DFT results

- KTlCuBr4 (P21/m): r2SCAN+rVV10 electron effective mass along b 0.62 m₀, electron effective mass at 17° from the c axis 18 m₀, me* (17° from a*) 45 m₀
- Cu1 Mn1 S3 Sr1 (#11): DFT-r2SCAN (ρλ)_max (worst transport axis) 230 ×10⁻¹⁶ Ω m²
- Al4 Mg2 O18 Si5 (#66): DFT-r2SCAN bulk modulus K 133 GPa; vs measured: Al4 Mg2 O18 Si5 (cordierite): bulk modulus = 117 GPa (ceramic, derived from measured Young's and shear moduli, 97% dense, resonance)
- LiAg3HfTe4 (P-43m): r2SCAN+rVV10 shifted to the HSE06 gap α_dir(589 nm) 0.00 per μm, theoretical maximum power conversion efficiency of a 0.5 μm thick solar cell from direct absorption 6.8 %
- Cu2 Mg1 Ni1 (#123): DFT-r2SCAN V/N 12.3 Å³/atom
- Mg1 Se4 Sn1 Zn1 (#82), 119Sn Mössbauer spectrum: r2SCAN+rVV10 Sn isomer shift relative to CaSnO3 or SnO2 1.58 mm/s, Sn quadrupole splitting 0.05 mm/s, electric field gradient Vzz at Sn -0.59 ×10²¹ V/m², tin electric field gradient (EFG) asymmetry parameter 0.00
- Cs1 Nb1 O8 P2 (#14): r2SCAN with spin–orbit coupling valence-band spin splitting 0.00 meV, spin-splitting parameter α of the valence band 0.00 eV Å, CB spin splitting 0.00 meV, conduction-band spin-splitting coefficient α 0.00 eV Å
- C14H18CdO12S2 (#2): r2SCAN with spin–orbit coupling electronic band gap at the r2SCAN+SOC level 2.71 eV
- Al9 Rh1 Sr1 (#194): DFT-r2SCAN average QTAIM atomic volume of Sr 19.6 Å3, average QTAIM atomic volume of Rh 36.7 Å3, average QTAIM atomic volume of Al 16.3 Å3
- O9 Se2 V2 (#14): r2SCAN shifted to the HSE06 gap n(589 nm) nearly ⊥ ab 2.11, b-axis refractive index at 589 nm 2.24, n(589 nm) at 8° from the a axis 2.39
- K4 Mg1 Sn2 Zn1 (#12), 119Sn Mössbauer spectrum: DFT-r2SCAN Sn isomer shift relative to CaSnO3 or SnO2 2.02 mm/s, Sn quadrupole splitting -0.17 mm/s, electric field gradient Vzz at Sn 2.04 ×10²¹ V/m², tin electric field gradient (EFG) asymmetry parameter 0.06
- Cu3 Na2 P2 Rb1 (#166): DFT-HSE06 calculated smallest direct band-gap energy Eg,dir 1.31 eV, calculated SOC-corrected band gap 1.29 eV